{"compound": "hafnium monosilicide (HfSi)", "space_group": "Pnma", "system": "0.2 at.% Si-rich", "method": "PBEsol + dilute-defect thermodynamics", "remark": "the same calculation in r2SCAN missed its lab check on diffusion in compounds", "total effective barrier to diffusion via V_Si in the a direction at 300 °C, formation and migration included [eV]": 7.38, "effective activation energy for diffusion along a via the Hf antisite-vacancy pair at 300 °C (formation + migration) [eV]": 14.15, "total effective diffusion barrier (formation + migration) for Si_i along [100] at 300 °C [eV]": 4.12}
{"compound": "niobium disilicide (NbSi2)", "space_group": "P6_222", "system": "0.2 at.% Nb-rich", "method": "r2SCAN + dilute-defect thermodynamics", "remark": "this method missed its lab check on diffusion in compounds", "effective activation energy for Si-vacancy-mediated diffusion in the basal plane at 300 °C (formation + migration) [eV]": 1.79, "effective activation energy of diffusion perpendicular to the c axis at 300 °C, Si interstitial mechanism, formation and migration included [eV]": 4.84}
{"compound": "yttrium monosilicide (YSi)", "space_group": "Cmcm", "system": "0.2 at.% Y-rich", "method": "PBEsol + dilute-defect thermodynamics", "remark": "the same calculation in r2SCAN missed its lab check on diffusion in compounds", "effective activation energy of Si vacancy diffusion along the c axis at 300 °C (formation + migration) [eV]": 1.32, "effective activation energy of Y vacancy diffusion along the c axis at 300 °C (formation + migration) [eV]": 6.22, "effective activation energy for diffusion along c via the Y antisite-vacancy pair at 300 °C (formation + migration) [eV]": 2.40, "E_a,eff for Y_i-mediated diffusion along [001] at 300 °C (formation + migration) [eV]": 5.63}
{"compound": "zirconium disilicide (ZrSi2)", "space_group": "Cmcm", "system": "0.2 at.% Si-rich", "method": "PBEsol + dilute-defect thermodynamics", "remark": "the same calculation in r2SCAN missed its lab check on diffusion in compounds", "effective activation energy of Si vacancy diffusion along the c axis at 300 °C (formation + migration) [eV]": 2.22, "effective activation energy for diffusion along c via the Zr antisite-vacancy pair at 300 °C (formation + migration) [eV]": 8.72, "E_a,eff for Si_i-mediated diffusion along [001] at 300 °C (formation + migration) [eV]": 3.26}
{"compound": "Pt2Si", "space_group": "I4/mmm", "system": "0.2 at.% excess Si", "method": "PBEsol + dilute-defect thermodynamics", "remark": "the same calculation in r2SCAN missed its lab check on diffusion in compounds; a lower path may exist", "effective activation energy of Si vacancy diffusion along the c axis at 300 °C (formation + migration) [eV]": 7.04, "effective activation energy for diffusion along c via the Pt antisite-vacancy pair at 300 °C (formation + migration) [eV]": 11.54, "effective activation energy for diffusion along c via the Si antisite-vacancy pair at 300 °C (formation + migration) [eV]": 1.18, "effective activation energy for divacancy-mediated diffusion along the c axis at 300 °C (formation + migration) [eV]": 4.76, "E_a,eff for Si_i-mediated diffusion along [001] at 300 °C (formation + migration) [eV]": 2.46}
{"compound": "rhodium silicide (RhSi)", "space_group": "Pnma", "system": "0.2 at.% Rh-rich", "method": "r2SCAN + dilute-defect thermodynamics", "remark": "this method missed its lab check on diffusion in compounds", "effective activation energy for diffusion via Si vacancies along the b axis at 300 °C (formation + migration) [eV]": 1.43, "E_a^eff (Rh_i, b axis, 300 °C), formation + migration [eV]": 2.59, "E_a^eff (Si_i, b axis, 300 °C), formation + migration [eV]": 5.02}
{"compound": "pentatungsten trisilicide (W5Si3)", "space_group": "I4/mcm", "system": "0.2 at.% Si-rich", "method": "r2SCAN + dilute-defect thermodynamics", "remark": "this method missed its lab check on diffusion in compounds", "effective activation energy of Si vacancy diffusion along the c axis at 300 °C (formation + migration) [eV]": 2.82, "effective activation energy of W vacancy diffusion along the c axis at 300 °C (formation + migration) [eV]": 3.00, "E_a,eff for Si_i-mediated diffusion along [001] at 300 °C (formation + migration) [eV]": 4.70}
{"compound": "nickel monosilicide (NiSi)", "space_group": "Pnma", "system": "0.2 at.% Si-rich", "method": "PBEsol + dilute-defect thermodynamics", "remark": "the same calculation in r2SCAN missed its lab check on diffusion in compounds", "effective activation energy of Si vacancy diffusion along the c axis at 300 °C (formation + migration) [eV]": 4.35, "E_a,eff for Ni_i-mediated diffusion along [001] at 300 °C (formation + migration) [eV]": 4.48, "E_a,eff for Si_i-mediated diffusion along [001] at 300 °C (formation + migration) [eV]": 2.81}
{"compound": "scandium monosilicide (ScSi)", "space_group": "Cmcm", "system": "0.2 at.% Si-rich", "method": "PBEsol + dilute-defect thermodynamics", "remark": "the same calculation in r2SCAN missed its lab check on diffusion in compounds; a lower path may exist", "effective activation energy for diffusion via Si vacancies along the b axis at 300 °C (formation + migration) [eV]": 7.66, "Arrhenius activation energy of D_b for the Si antisite-vacancy pair at 300 °C, including defect formation and migration [eV]": 2.74, "effective E_a of diffusion by the divacancy mechanism at 300 °C, b direction, sum of formation and migration energies [eV]": 5.77, "E_a^eff (Si_i, b axis, 300 °C), formation + migration [eV]": 3.66}
{"compound": "calcium monosilicide (CaSi)", "space_group": "Cmcm", "system": "0.2 at.% Ca-rich", "method": "PBEsol + dilute-defect thermodynamics", "remark": "the same calculation in r2SCAN missed its lab check on diffusion in compounds; a lower path may exist", "total effective barrier to diffusion via V_Si in the a direction at 300 °C, formation and migration included [eV]": 3.78, "effective activation energy for diffusion along a via the Ca antisite-vacancy pair at 300 °C (formation + migration) [eV]": 2.85, "effective activation energy for diffusion along a via the Si antisite-vacancy pair at 300 °C (formation + migration) [eV]": 8.15, "total effective activation energy along a for diffusion by vacancy pairs (divacancies) at 300 °C, formation plus migration [eV]": 4.51, "total effective diffusion barrier (formation + migration) for Si_i along [100] at 300 °C [eV]": 4.07}
{"compound": "titanium monosilicide (TiSi)", "space_group": "Pnma", "system": "0.2 at.% Si-rich", "method": "RPBE + dilute-defect thermodynamics", "remark": "the same calculation in r2SCAN missed its lab check on diffusion in compounds", "effective activation energy of Si vacancy diffusion along the c axis at 300 °C (formation + migration) [eV]": 6.35, "effective activation energy of Ti vacancy diffusion along the c axis at 300 °C (formation + migration) [eV]": 3.76, "effective activation energy for divacancy-mediated diffusion along the c axis at 300 °C (formation + migration) [eV]": 5.32, "E_a,eff for Si_i-mediated diffusion along [001] at 300 °C (formation + migration) [eV]": 3.87}
{"compound": "Rh2Si", "space_group": "Pnma", "system": "0.2 at.% excess Rh", "method": "RPBE + dilute-defect thermodynamics", "remark": "the same calculation in r2SCAN missed its lab check on diffusion in compounds; a lower path may exist", "effective activation energy of Si vacancy diffusion along the c axis at 300 °C (formation + migration) [eV]": 3.37, "effective activation energy for diffusion along c via the Rh antisite-vacancy pair at 300 °C (formation + migration) [eV]": 3.01, "effective activation energy for divacancy-mediated diffusion along the c axis at 300 °C (formation + migration) [eV]": 3.32}